DFT results

formula; case; functional; remark; difference in gas-referenced transition-state energy between the covered and clean surfaces (covered − clean) [eV]
chlorine-assisted abstraction HCOOH* + Cl* → HCOO* + HCl* on Mo(110) precovered with 8.0 Cl per nm²; surface cell area 1.12 nm²; optB88-vdW//rev-vdW-DF2; "the same calculation in rev-vdW-DF2 missed its lab check on clean surfaces' barriers; the barrier may be far too high, as the path may not begin at the reactant's lowest pose; the layer rearranges into a higher form than its reference, and a lower one may exist; it binds differently on the clean surface"; 2.11
reaction Ru(EtCp)(dmpd)* + O* → Ru(CH3C(CH)CHC(CH2)CH3)(EtCp)* + OH* on Ru(0001) precovered with 7.5 O per nm²; 1.59 nm² cell, dmpd: 2,4-dimethylpentadienyl; rev-vdW-DF2; "this method missed its lab check on clean surfaces' barriers; the clean surface's cell may differ in width"; 0.43